CsSiPTe (C2) was studied in r2SCAN, where its electronic permittivity by r2SCAN equals 6.20.
Within r2SCAN+rVV10, Li2CaTeI2 (R3m) is found to have a density of 3.80 g/cm³, an energy above competing phases of 32 meV/atom and a cohesive energy of 3.33 eV/atom.
ZnN2H4Te (P21) was studied in HSE06, where its calculated band gap equals 3.37 eV.
Within r2SCAN+rVV10, Na2InSn (Pmmm) is found to have a volume of 25.3 Å³ per atom.